AgAu3In8 [Pm-3m] | OFR2 (remark: doubtful: it includes the strain energy of another functional's geometry) | formation energy referenced to the Fm-3m phases of AuIn2 and AgIn2: 0.657 meV atom⁻¹